a-Ti₀.₄₅Nb₀.₄Sc₀.₁Zr₀.₀₅O₂.₁₅
functional: r2SCAN+rVV10
remark: a learned potential made the glass; this method failed its lab check; its conductivities tend to be low
thermal conductivity at 100 K from Allen-Feldman theory: 0.465 W/mK
thermal conductivity at 150 K from Allen-Feldman theory: 0.661 W/mK
thermal conductivity at 200 K from Allen-Feldman theory: 0.802 W/mK
thermal conductivity at 250 K from Allen-Feldman theory: 0.903 W/mK
thermal conductivity at 400 K from Allen-Feldman theory: 1.07 W/mK
thermal conductivity at 500 K from Allen-Feldman theory: 1.13 W/mK

a-Ga₁₇Se₅₅Te₂₈
functional: r2SCAN+rVV10
remark: a learned potential made the glass; this method failed its lab check; its conductivities tend to be low
thermal conductivity at 600 K from Allen-Feldman theory: 0.146 W/mK

a-Ge₂₃In₆Sb₂₂Se₄₉
functional: r2SCAN+rVV10
remark: a learned potential made the glass; this method failed its lab check; its conductivities tend to be low
thermal conductivity at 100 K from Allen-Feldman theory: 0.157 W/mK
thermal conductivity at 150 K from Allen-Feldman theory: 0.167 W/mK
thermal conductivity at 200 K from Allen-Feldman theory: 0.170 W/mK
thermal conductivity at 250 K from Allen-Feldman theory: 0.172 W/mK
thermal conductivity at 400 K from Allen-Feldman theory: 0.175 W/mK
thermal conductivity at 500 K from Allen-Feldman theory: 0.175 W/mK

a-In₀.₉₁Mg₀.₀₉O₁.₄₅₅
functional: r2SCAN+rVV10
remark: a learned potential made the glass; this method failed its lab check; its conductivities tend to be low
thermal conductivity at 600 K from Allen-Feldman theory: 0.906 W/mK